Within HISS, C replacing Si near the interface between nitrided SiO₂ and the 4H-SiC(11-20) substrate (3.7 Å inside the 4H-SiC as measured from interface 1, site with 4 bonds to C) (remark: one site in one model; the same calculation in HSE06 missed its lab check) is found to have an effective correlation energy U (charge 0) of 2.98 eV and an effective correlation energy U (charge -1) of 0.45 eV.